Task: estimate the ωB97X-D3(BJ) result for the gas-phase ligand-exchange TS for TiH3Cl + SiH4 → TiH4 + SiH3Cl (singlet path).
Answer: distance between the Ti and Cl atoms of the bond being broken 2.42 Å, Mayer bond index of the breaking Ti···Cl bond 0.53, distance between the Si and H atoms of the bond being broken 1.69 Å, Mayer bond index of the breaking Si···H bond 0.45, incipient Ti–H bond distance 1.76 Å and Mayer bond order (MBO) of the Ti–H bond being formed 0.48

Task: estimate the ωB97X-D3(BJ) result for the pre-reaction complex of the gas-phase protolysis Ti(CH3)Cl3 + N2H4 → Ti(NH2NH)(CH3)Cl2 + HCl (singlet).
Answer: r(Ti–Cl) of the scissile bond 2.23 Å, Ti-Cl Mayer bond order (bond broken by the reaction) 1.01, r(H–N) of the scissile bond 1.02 Å, H-N Mayer bond order (bond broken by the reaction) 0.98, distance between the Ti and N atoms that become bonded in the reaction 2.28 Å and Mayer bond order of the Ti–N bond formed in the reaction 0.41

Task: estimate the ωB97X-D3(BJ) result for gaseous TiCl3(hmds)⁻ (doublet, anion of: (bis(trimethylsilyl)amido)trichlorotitanium).
Answer: center-to-ligand Ti-Cl separation 2.313 Å, d(Ti–N) 1.945 Å, smallest angle between two Ti–Cl bonds at the same Ti atom 103 degrees, maximum Cl–Ti–Cl valence angle 120 degrees, minimum Cl-Ti-N angle 104 degrees and maximum Cl–Ti–N valence angle 118 degrees

Q: What does ωB97X-D3(BJ) give for the formation of Ti(N(CH3)2)(CH3)Cl2 and SiH3Cl from Ti(CH3)Cl3 and SiH3N(CH3)2 by gas-phase ligand exchange?
A: The R_Ti–Cl (reacting bond in reactant 1) is 2.17 Å, the BO_Mayer(Ti–Cl) of the reacting bond in reactant 1 is 1.15, the q(Ti) (Hirshfeld, reactant 1) is 0.45 e, the separation between the Si and N atoms of the second reactant's reacting bond is 1.72 Å, the Si–N Mayer bond order in the second reactant (reacting bond) is 1.11 and the Hirshfeld charge at the Si center of the second reactant is 0.34 e.

Task: estimate the ωB97X-D3(BJ) result for the gas-phase protolysis Ti(NH2)2Cl2 + NH3 → Ti(NH2)3Cl + HCl.
Answer: R_Ti–Cl (reacting bond in reactant 1) 2.21 Å, BO_Mayer(Ti–Cl) of the reacting bond in reactant 1 1.05, q(Ti) (Hirshfeld, reactant 1) 0.51 e, separation between the H and N atoms of the second reactant's reacting bond 1.01 Å and H–N Mayer bond order in the second reactant (reacting bond) 1.00